Computed values

[r²SCAN] NiAl (CsCl prototype), Σ5 (210)[001] symmetric tilt GB, Co on Ni site, Ni substitutional site, 0.3 Å off the boundary plane, 1 solute/0.73 nm² (remark: not checked against measurements): segregation energy from a substitutional site in bulk NiAl (negative if bound) = 0.22 eV